DFT results

crystal; case; method; remark; result
a-Si₃N₄ with 4.3 NH₂/nm² and 4.3 NH/nm²; reaction N-H* + Rh(acac)3 → N-Rh(acac)2* + Hacac (Rh(acac)3 = tris(acetylacetonato)rhodium), supercell area 2.33 nm², p_gas = 10 Pa; transition-state theory on HSE06-D3(BJ)//r2SCAN+rVV10; "r2SCAN+rVV10 missed its lab check on sticking probabilities; a lower path may exist; its edge-sharing tetrahedra may be unusually reactive; one patch of a glass that a learned potential made; the slab has a lower form"; "activation energy of the reaction from the adsorbed state, from the local Arrhenius slope at 250 °C 1.68 eV; log10 of the first-order rate constant for reaction of the adsorbed species, in s⁻¹, at 250 °C -3.8; log10 of the reverse rate constant in s⁻¹ at 250 °C 6.2; log10 of the reactive sticking coefficient at 250 °C -12.4"
amorphous HfO₂ surface with an OH density of 6.7 nm⁻²; "reaction O-H* + GaCl3 → O-GaCl2* + HCl at a full inhibitor layer of aniline (bound by aniline + OH* → C6H6N* + H2O; 4.2 per nm²), less one molecule per cell,, supercell area 1.19 nm², p_gas = 10 Pa"; transition-state theory on optB88-vdW//r2SCAN+rVV10; "not checked against measurements; one patch of a glass that a learned potential made; with estimated vibrations"; "activation energy of the reaction from the adsorbed state, from the local Arrhenius slope at 250 °C 0.66 eV; log10 of the first-order rate constant for reaction of the adsorbed species, in s⁻¹, at 250 °C 6.7; log10 of the reverse rate constant in s⁻¹ at 250 °C 8.4; activation energy from the local Arrhenius slope for gaseous product desorption at 250 °C 0.36 eV; log10 k_des (k_des in s⁻¹) for the gaseous product at 250 °C 12.6; log10 of the reactive sticking coefficient at 250 °C -0.2"